First-principles data

Crystal; Space group; Case; Method; Remark; Result
the reaction Ta(N(CH3)2)4(NH2)* + H* → Ta(N(CH3)2)3(NH2)* + HN(CH3)2* on N-terminated ε-TaN(10-11); -; -; rev-vdW-DF2; a much lower path may exist; "Ta-N bond length in the transition state (breaking bond) 2.58 Å; forming N-H bond distance at the TS 1.39 Å; modulus of the imaginary harmonic frequency of the transition structure on a rigid slab 1379 cm-1; Q_ads^TS (Bader, net) 0.09 e; zero-point energy correction to the forward activation energy -0.03 eV"
Mg_Cu defect 3.6 Å below the Cu(100) surface; -; -; rev-vdW-DF2; this method missed its lab check on pure metals; "substitutional energy of Mg at the Cu site (μ_Mg and μ_Cu from the pure solids) -0.14 eV; segregation energy relative to the equivalent site 5.4 Å below the surface (negative if this site is favored) -0.01 eV"
interstitial F atom just below the stepped (321) surface of molybdenum; -; F coverage of 1.8 atoms/nm², most favorable site 2.15 to 4.3 Å beneath the surface; r²SCAN+rVV10 on rescaled rev-vdW-DF2 geometries; the same calculation in rev-vdW-DF2 missed its lab check on pure metals; "absorption energy E_abs of F referenced to HF(g) − 1/2 H2(g) (negative when exothermic) 3.95 eV; E_rel with respect to F_ads 6.13 eV"
clean ruthenium (0001) surface; -; "bis(ethylcyclopentadienyl)ruthenium adsorbed on a full inhibitor layer of hexanethiol (bound by HexSH → C6H13S* + ½ H2; 5.7 per nm²), 1.57 nm² periodic slab, gas held at 10 Pa"; transition-state theory on rev-vdW-DF2//r²SCAN+rVV10; "not checked against measurements; with estimated vibrations"; log10(θ) at adsorption-desorption equilibrium for the intact molecule, 250 °C, reactions ignored -11.8
amorphous InGaZnO4 (cooled at 270 K/ps); -; "O atom (bonded to 3 In; 3.19 Å from the defect) at an O vacancy holding one H (charge -1; as H on metal; the missing O was bonded to 2 In and 1 Ga; nearest metals Zn at 1.7 Å, In at 2.0 Å, In at 2.5 Å, Zn at 3.0 Å and Ga at 3.5 Å)"; LAK on r²SCAN geometries; "such values missed their lab check; a learned potential made the glass; it may ionize in a larger cell; metals trap two of the electrons, and in HSE06 such forms are almost never as stable as charge +1"; ¹⁷O quadrupole coupling constant (C_Q) 3.35 MHz
gaseous InH3(NH3); -; name: amminetrihydridoindium; binary-encounter-Bethe (BEB) theory on Hartree-Fock orbitals with an ωB97M-V threshold; not checked against measurements; "σ_max (total electron-impact ionization) 8.63 Å²; electron energy E_max at peak ionization cross section 71 eV"
α-Al2O3(0001) (hydroxylated, bridging OH: 15.3 nm⁻²); -; "band of the bend of OH bonded to two Al (the 3rd highest in wavenumber of 3 such; one mode per cell) at the reacting site before the step O-H* + MoOCl4 → O-MoOCl3* + HCl, cell area 1.4 nm²"; rev-vdW-DF2; "not checked against measurements; less sure, as it couples to atoms that were held"; IR band intensity per simulation cell (electric field along the surface normal) 1.7 km/mol
zinc-blende AlP; F-43m; interstitial Fe; HSE06; -; "nearest-neighbor Fe-P distance (charge state +2) 2.38 Å; nearest-neighbor Fe-P distance (charge state +1) 2.35 Å; nearest-neighbor Fe-P distance (charge state 0) 2.37 Å"